DFT results

Measurements on ZnS (sphalerite, F-43m) find a formation enthalpy of -206 kJ/mol (298 K). At the r2SCAN level, ZnS (zinc sulfide) (P6₃/mmc, #194) shows a formation energy of -0.64 eV atom⁻¹.
At the PBE+U level, VAgBaF₇ (C2, #5) shows a formation energy of -3.03 eV atom⁻¹.
When Zn3Sb2 (phase not stated) is measured, the formation enthalpy is -30.5 kJ/mol, or -0.0632 eV/atom (298 K). At the PET-OMAD-S (machine-learned potential) level, Zn₃Sb₂ (trizinc diantimonide) (Pn-3m, #224) shows a formation energy of 0.17 eV atom⁻¹.
According to PET-OMAD-S (machine-learned potential), ordered In₀.₅Ga₀.₅P₀.₂₅Sb₀.₂₅As₀.₅ (C2, #5) has a formation energy of -0.21 eV atom⁻¹.
According to PBE+U, Ni₃KCs₂F₉ (P6₃/mmc, #194) has a formation energy of -2.62 eV atom⁻¹.
According to r2SCAN, a 2D sheet of MgSiS₃ (remark: doubtful: it includes the strain energy of another functional's geometry) has a formation energy of -0.66 eV atom⁻¹.
At the MACE-MPA-0 (machine-learned potential) level, Ni₃Pd₃FeMn (P4mm, #99) shows a formation energy of -0.10 eV atom⁻¹.
At the PET-OMat-S (machine-learned potential) level, MoVTaC₂ (R3m, #160) shows a formation energy of -0.43 eV atom⁻¹.
According to SevenNet-l3i5 (machine-learned potential), Zr4Al2CN (P-3m1) has a formation energy of -0.90 eV atom⁻¹.
At the PET-MAD-S 1.6 (machine-learned potential) level, CdZn2S2Se (Imm2) shows a formation energy of -0.90 eV atom⁻¹.
Measurements on W2N (Fm-3m) find a formation enthalpy of -17 kcal/mol (298 K). At the SevenNet-l3i5 (machine-learned potential) level, W₂N (ditungsten nitride) (I4₁/amd, #141) shows a formation energy of -0.06 eV atom⁻¹.
At the PBEsol level, KBiHf2O6 (Pmm2) shows a formation energy of -2.79 eV atom⁻¹.
According to SevenNet-0 (machine-learned potential), TiTaNi2Al4 (Pmm2) (remark: doubtful: it relaxed to a cell whose proportions differ from the given one's by over 8%) has a formation energy of -0.41 eV atom⁻¹.
According to PBEsol, Mn3FeGe4 (R3) (remark: doubtful: it includes the strain energy of another functional's geometry) has a formation energy of -0.18 eV atom⁻¹.
According to LDA, CuSrCdO₃ (Imm2, #44) has a formation energy of -1.67 eV atom⁻¹.
At the PBEsol level, ordered CdS₀.₅Se₀.₅ (Cm, #8) (Cm ordered phase, 56% dissimilar pairs) shows a formation energy of -0.60 eV atom⁻¹.